DFT results

Ge7Si25 [P1] | r2SCAN + SOC (remark: The undoped crystal's own electrons and holes change the coefficient by 10 μV/K or more up to 10¹⁸ per cm³ at 600 K and up to 10¹⁹ at 900 K, and the second set's often at heavier doping and lower temperature too. Those values hang on the gap, and on giving electrons and holes the same relaxation time. r2SCAN usually makes a gap too narrow. HSE06 gives these bands a gap of 1.03 eV) | intrinsic electrical conductivity in the most conductive direction divided by the relaxation time at room temperature: 7.5e-06 ×10¹⁸ per Ω m s | intrinsic conductivity per relaxation time σ/τ at room temperature along the second most conductive axis: 6.2e-06 ×10¹⁸ per Ω m s